{"formula": "rhombohedral strontium indium phosphide SrIn2P2", "sg": "R-3m", "case": "Cd(In) defect, 1 in 14", "xc": "LDA", "calculated E_LUMO − E_HOMO [eV]": 0.000}
{"formula": "Fe3Co2Pt", "sg": "P-3m1", "case": "(10-10) surface, 10.5 Å film", "xc": "HSE06", "density of states N(E) averaged over approximately EF ± 0.2 eV [states/eV per atom]": 0.277, "near-EF spin polarization [%]": -27.38}
{"formula": "tetragonal barium magnesium bismuth fluoride BaMgBiF (100) surface", "sg": "P4/nmm", "case": "13.9 Å film", "xc": "HSE06", "mean NN distance [angstrom]": 2.735, "vertical distance between the film's topmost and bottommost nuclei [angstrom]": 11.91, "shortest interatomic contact [angstrom]": 2.494}
{"formula": "trigonal intermetallic Ba2PdSn6", "sg": "P-3m1", "xc": "PBEsol", "lowest optical phonon frequency at Γ (imaginary shown as negative) [cm⁻¹]": 45.34}